Calculated properties

According to RPBE, HCl/θ-TaN(0001), bare Ta termination (molecularly adsorbed at 1.12 per nm²) (remark: the surface is metastable, as it has a lower form; at best metastable, as a reacted form is lower in r2SCAN+rVV10) has a d_min(Cl_ads-Ta_surf) of 2.87 Å.